DFT results

ωB97M(2)//PBE0-D3(BJ) gives the gas-phase reaction BiH2(NEt2) → BiH2(NHEt) + C2H4 (remark: not checked against measurements) an enthalpy of activation, ΔH‡, at T = 298 K for one step of 246.5 kJ/mol.